[PBEsol] CrAs2(100) surface [No. 36], d_slab = 9.1 Å (remark: doubtful): calculated band gap = 0.00 eV
[PBEsol] ScYLa2O6(010) surface [No. 14], d_slab = 11.8 Å: calculated band gap = 3.40 eV
[r2SCAN+SOC] damiaoite (In2Pt): calculated band gap = 0.00 eV
[HSE06] GaPd2Y(001) surface [No. 62], d_slab = 8.3 Å: calculated band gap = 0.00 eV
[PBEsol] Ag7Pd2(0001) surface [No. 162], d_slab = 20.8 Å: calculated band gap = 0.00 eV
[PBEsol] Y3Sn7 [Cmmm], (100) surface, 8.7 Å film: calculated band gap = 0.00 eV
[HISS] PrGeSi [Imma]: calculated band gap = 0.00 eV
[N12-SX] GaAl2PSb2 [Imm2]: calculated band gap = 1.22 eV